{"formula": "YFeSi", "sg": "P4/nmm", "xc": "LDA", "DOS near EF (about ±0.2 eV) [states/eV per atom]": 0.860}
{"formula": "monoclinic In3GaP3As", "sg": "Pm", "case": "under 2 GPa pressure", "xc": "HSE06", "theoretical band gap [eV]": 1.36}